When the dissociation step *Al(CH3)Cl2 → *AlCl2 + *CH3 on the (0001) facet of Ru is calculated with rev-vdW-DF2 (remark: this method missed its lab check; a bond is so stretched that an adsorbate may be little more than its pieces; no saddle, as the path falls straight to the products), the energy of the highest point on the proposed path relative to the adsorbed reactant is 0.23 eV.

We ran rev-vdW-DF2 on the reaction Ta(N(CH3)2)4N* → Ta(N(CH3)2)3N* + N(CH3)2* on N-terminated ε-TaN(10-11) (remark: this method missed its lab check; no saddle, as the path falls straight to the products) and found that its energy of the highest point on the proposed path relative to the adsorbed reactant is 0.03 eV.

When the breakup of surface-bound Mo(CO)6 into adsorbed Mo(CO)5 and CO fragments on the (110) face of molybdenum already carrying 4.6 NH per square nanometer (slab cell with a surface area of 1.75 nm²) is calculated with RPBE//rev-vdW-DF2 (remark: no saddle, as the path falls straight to the products), the energy of the highest point on the proposed path relative to the adsorbed reactant is 0.01 eV and the barrier along the proposed path, relative to the gas-phase reactant is -1.76 eV.

We ran RPBE//rev-vdW-DF2 on the dissociation step *Zn(C$_{2}$H$_{5}$)F → *ZnF + *C$_{2}$H$_{5}$ on the (110) facet of W (remark: an adsorbate has partly split; no saddle, as the path falls straight to the products; further bonds break past the saddle) and found that its energy of the highest point on the proposed path relative to the adsorbed reactant is 0.53 eV.